Calculated properties

Within PET-OMat-S (machine-learned potential), Ag substituting for Cu (site 1 of 4) in Mg3YCu8 (space group Cm) (1 in 24) is found to have a ΔE_sub of 0.22 eV.

Zr4NbN5 (space group R-3m) was studied in WC, where its density of states N(E) averaged over approximately EF ± 0.4 eV equals 0.339 states/eV per atom.

The (100) surface of La2TaN3O (space group Immm) (4.0 Å film) was studied in r2SCAN+rVV10, where its ionization potential equals 3.04 eV.

Within PBEsol, IrO4Rb3 (space group I4/mmm, no. 139) is found to have a bulk elastic modulus of 36 GPa.

Within HISS, the Ba2P(110) surface (space group Fd-3m, no. 227) (11.6-Å-thick slab) is found to have a work function Φ of 2.20 eV.

the Cr3W(110) surface (space group Fm-3m, no. 225) (6.2-Å-thick slab) was studied in PET-OMat-S (machine-learned potential), where its surface energy per unit area equals 3.20 J m-2.

A two-dimensional crystal of AlBiSe (space group P21/m, no. 11) (2-layer stack) was studied in HSE06+D3, where its ⟨dNN⟩ equals 2.538 Å, its out-of-plane distance between the outermost atoms equals 9.341 Å and its average spacing between adjacent layers equals 6.166 Å.

Within HSE06, a two-dimensional crystal of ordered HfS1.5Se0.5 is found to have a theoretical widest DOS gap near the Fermi level EF of 1.713 eV and a theoretical gap between the highest occupied and lowest unoccupied levels of 1.713 eV.

ordered MnAl2.5Ga0.5 (space group Pnnm, no. 58) was studied in MACE-MPA-0 (machine-learned potential), where its S-wave velocity of the polycrystalline material equals 3.658 km/s and its θD from elastic constants equals 479.1 K.

Within PBEsol, Sr_i[0] in InPd2Sr (space group R-3m, no. 166) (simulation box of 32 atoms) is found to have a density of states N(E) averaged over approximately EF ± 0.4 eV of 0.474 states/eV per atom.

Y_Gd in Ag2Gd (space group I4/mmm, no. 139) (on 1 of 9 sublattice sites) was studied in MACE-MPA-0 (machine-learned potential), where its ΔE_sub equals -0.15 eV.

A (110)-oriented slab of Ni4Pd (~8 Å thick ({210} of the parent cubic lattice), outermost Ni replaced by Co) was studied in HSEsol, where its theoretical VBM–CBM gap equals 0.00 eV.

BiCa2O4 (space group I41/amd, no. 141) was studied in HSE06, where its density of states N(E) averaged over approximately EF ± 0.4 eV equals 0.333 states/eV per atom.

Bi_Ge in B2CaGeO6 (space group R-3, no. 148) (on 1 of 4 sublattice sites) was studied in optB86b-vdW (remark: doubtful: it includes the strain energy of another functional's geometry), where its ΔE_sub equals 2.99 eV.

ordered ZrSb0.5P0.5 (space group P63/mmc, no. 194) was studied in BEEF-vdW (remark: doubtful: it includes the strain energy of another functional's geometry), where its formation energy per atom equals -1.11 eV atom⁻¹.

the Co2LaP2(100) surface (space group P4/nmm, no. 129) (4.0-Å-thick slab) was studied in PBEsol, where its magnetic moment per atom equals 0.11 μB per atom.

Within r2SCAN+rVV10, F substituting for O (site 1 of 3) in RuO2 (space group C2/m) (1 in 24) (remark: doubtful: it includes the strain energy of another functional's geometry) is found to have a ΔE_sub of -0.49 eV.

CsF6LaPb (space group P321, no. 150) was studied in PBEsol, where its electron effective mass equals 0.79 m0.

Mg2HfO4 (space group C2/m) was studied in HISS+SOC, where its theoretical minimum vertical band gap equals 6.343 eV.

the BiGa2In6(010) surface (space group C2/m, no. 12) (7.0-Å-thick slab) was studied in r2SCAN, where its density of states N(E) averaged over approximately EF ± 0.2 eV equals 0.460 states/eV per atom.

Within optB88-vdW, V_Sc[0] (4-fold site) in S2SbSc4 (space group P21/m, no. 11) (28-atom simulation cell, with respect to the elemental phases) (remark: doubtful: it includes the strain energy of another functional's geometry) is found to have a formation enthalpy of 1.62 eV.

Within r2SCAN, a neutral Se-on-Pb antisite (site 4 of 4) in Pb7S4Se3 (space group C2/m) (42-atom cell) is found to have a theoretical widest DOS gap near the Fermi level EF of 0.693 eV and a theoretical gap between the highest occupied and lowest unoccupied levels of 0.693 eV.

ordered In0.5Al0.5As0.75Sb0.25 (space group Pmm2, no. 25) was studied in r2SCAN, where its unit-cell parameter a equals 4.233 Å, its b-axis lattice constant equals 4.257 Å and its c-axis lattice parameter equals 12.01 Å.

A neutral Si vacancy (site 4 of 5) in Pt2Ni6Ge3Si5 (space group Pm) (32-atom cell) was studied in r2SCAN, where its density of states N(E) averaged over approximately EF ± 0.4 eV equals 0.301 states/eV per atom.

MnRu4V5 (space group P4/mmm, no. 123) was studied in SevenNet-0 (machine-learned potential), where its elastic stiffness c44 equals 60.36 GPa, its ν (Hill average) equals 0.392, its longitudinal wave velocity of the polycrystalline aggregate equals 5.815 km/s, its S-wave velocity of the polycrystalline material equals 2.456 km/s and its θD from elastic constants equals 349.3 K.

H_i[0] in Ba2CoO7Si2 (space group C2/c, no. 15) (24-atom simulation cell, with respect to the elemental phases) was studied in HSE06, where its formation enthalpy equals 1.93 eV.

I_Te in C2TeY4 (space group P21/m, no. 11) (on 1 of 4 sublattice sites) was studied in r2SCAN, where its density of states N(E) averaged over approximately EF ± 0.4 eV equals 0.462 states/eV per atom.

S_Pb[0] in PbSSeSn (space group P21/m, no. 11) (32-atom simulation cell, with respect to the elemental phases) was studied in r2SCAN, where its formation enthalpy equals 2.46 eV.

Within EAM (force field), the Ni2PtW(100) surface (space group I-4m2, no. 119) (5.5-Å-thick slab) is found to have a surface energy per unit area of 2.23 J m-2.

Within r2SCAN, the (110) surface of ScTiPd2 (space group P4/mmm) (6.7 Å film) is found to have a density of states N(E) averaged over approximately EF ± 0.2 eV of 0.759 states/eV per atom.

the scandium monoselenide(11-20) surface (space group P-6m2, no. 187) (9.0-Å-thick slab) was studied in r2SCAN+rVV10, where its work function Φ equals 3.32 eV.

arsenopyrite-type AsFeSe was studied in PBEsol, where its volume equals 15.4 Å³ per atom.